Formula & Symmetry & System & Method & Remark & Surface energy [J/m²] \\
\hline
(105)-oriented tetragonal ThGe surface & I4$_1$md, no. 109 & - & r2SCAN & - & 0.88 \\
(100)-oriented monoclinic AgPd$_7$O$_{12}$ surface & P2/m, no. 10 & - & r2SCAN+U & may be polar & 0.96 \\
(110)-oriented tetragonal PbZn$_8$Be$_{23}$Te$_{32}$ surface & P-42m, no. 111 & - & r2SCAN & - & 0.31 \\
(103)-oriented tetragonal Tl$_4$SeCl$_2$ surface & I-42d, no. 122 & - & r2SCAN+rVV10 & - & 0.30 \\
Al2TaVN4 & Pmmn & (001) surface & r2SCAN & - & 2.31 \\
RuSbS & P21/c & (100) surface & r2SCAN & - & 1.27 \\
Ag2MgHfO4 & C2/c & (001) surface & r2SCAN & - & 0.90 \\
Bi₂AuTe₄ & R-3m, rhombohedral & (0001) slab & r2SCAN+rVV10 & - & 0.19 \\
monoclinic lanthanum(III) molybdate (La$_2$Mo$_3$O$_{12}$) & C2/c, no. 15 & (021) surface plane & r2SCAN & - & 0.54 \\
La3InB & Pm-3m & (210) surface & r2SCAN & perhaps lowered by a distortion & 0.88 \\
(310)-oriented tetragonal LaOs$_4$B$_4$ surface & P4$_2$/n, no. 86 & - & r2SCAN & - & 2.38 \\
(100)-oriented monoclinic Ga$_4$Al$_2$O$_9$ surface & C2/m, no. 12 & - & r2SCAN & - & 0.71 \\
(10-13)-oriented trigonal Li$_3$Ag$_2$Sc$_3$In$_2$O$_{10}$ surface & P-3m1, no. 164 & - & r2SCAN & - & 1.06 \\
(061)-oriented monoclinic Na$_{10}$LiAl$_{11}$O$_{22}$ surface & Cm, no. 8 & - & r2SCAN & may be polar & 1.44 \\
(001)-oriented beta-vanadia surface & - & - & r2SCAN+rVV10 & - & 0.20 \\
CsGdRu4Si4 & P4/mmm & (101) surface & r2SCAN & - & 1.58 \\